First-principles data

## AgPd (P3m1, #156), (11-20) plane strained biaxially by +2.4%
DFT (PBE) results
density of states within about 0.2 eV of the Fermi level: 0.766 states/eV per atom
mean Fermi velocity: 4.273 10⁵ m/s
energy relative to the unstrained cell: 11.20 meV/atom
mean in-plane stress, positive in tension: 4.468 GPa